First-principles data

Formula & Space group & System & Theory & Remark & Result \\
\hline
C2 In1 Sn1 Y4 & P$\bar{6}$m2 & Si substitutional on In ($\mathrm{Si_{In}}$), 1-in-4 replacement & DFT (r2SCAN) & doubtful: the result may have an error that comes from the set-up or the analysis & average distance from the impurity site to the 12 nearest atoms 3.500 angstrom \\
Ba1 In1 Pt2 Sn1 & P2$_{1}$/m & - & hybrid DFT (HSE06) & - & average DOS within approximately ±0.2 eV of the Fermi level 0.493 states/eV per atom \\
Ga10 La2 Pd1 & I4/mmm & - & DFT (r2SCAN) & - & average DOS within approximately ±0.4 eV of the Fermi level 0.269 states/eV per atom \\
Pd8Te & I4/mmm & - & PET-MAD-S 1.6 (machine-learned potential) & - & average volume per atom 15.5 A^3/atom \\
K1 S5 Ta1 & P2$_{1}$/c & - & DFT (r2SCAN) & - & lattice parameter along the a axis 15.39 angstrom; b 6.466 angstrom; c 15.61 angstrom \\
Cd5 S3 Se2 & Imm2 & (100)-oriented surface, thickness t = 8.4 Å & DFT-PBEsol & - & VBM depth below vacuum 5.88 eV \\
Pt1 Sc6 Te2 & P31m & neutral Pt antisite on the Te site ($\mathrm{Pt_{Te}}$), simulation box of 27 atoms & HISS & - & average DOS within approximately ±0.4 eV of the Fermi level 0.768 states/eV per atom \\
Mo2 Ru1 Te4 & P$\bar{1}$ & (100)-oriented surface, thickness t = 13.8 Å & DFT-PBEsol & - & surface energy γ 0.32 J/m^2 \\
Ru1 Zn1 Zr2 & P4/mmm & (110)-oriented surface, thickness t = 4.6 Å & HISS & doubtful: it includes the strain energy of another functional's geometry & surface energy γ 1.97 J/m^2 \\
Mn3Rh2Se8 & C2/m & - & MACE-MPA-0 (machine-learned potential) & not the ground state & average volume per atom 22.3 A^3/atom \\
Al2 B1 Rh6 & Fm$\bar{3}$m & Cd substitutional on Al ($\mathrm{Cd_{Al}}$), 1-in-8 replacement & OFR2 & - & average DOS within approximately ±0.4 eV of the Fermi level 0.764 states/eV per atom \\
Ge1 Nb1 Sc1 & P4/nmm & (001)-oriented surface, thickness t = 7.4 Å & SCAN+rVV10 & - & calculated energy band gap 0.00 eV \\